Computed values

Task: estimate the PET-OMat-S (machine-learned potential) result for body-centered cubic Mo (+1.5% shear strain between [001] and [110]).
Answer: energy relative to the unstrained structure 1.023 meV per atom and shear stress component 1.387 GPa

Task: estimate the revPBE result for B2 TiRu in Pm-3m.
Answer: calculated energy gap 0.00 eV
Experiment gives it a band gap of 0 eV (B2, a metal, no gap).

Q: What does PBE give for TiAl3-type TlPd3 in I4/mmm?
A: The average DOS within approximately ±0.2 eV of the Fermi level is 0.415 states/eV per atom and the average electron speed at the Fermi level is 6.358 10⁵ m/s.

Q: What does PET-OMAD-S (machine-learned potential) give for zinc-blende ZnO?
A: The Hill-averaged shear modulus GH is 38.50 GPa, the Hill-averaged Young's modulus is 106.0 GPa, the elastic constant C11 is 169.3 GPa, the elastic constant C12 is 129.8 GPa, the elastic constant C44 is 60.05 GPa and the VRH Poisson's ratio is 0.376.
In the lab, ZnO (P63mc) shows a shear modulus of 45.6 GPa (ceramic, pore-free). In the lab, ZnO (hexagonal, P63mc) shows a Young's modulus of 122 GPa (polycrystal, 293 K). In the lab, ZnO (wurtzite, P63mc) shows a Poisson's ratio of 0.357 (single crystal, 293 K, Hill average from single-crystal constants, ultrasonic pulse).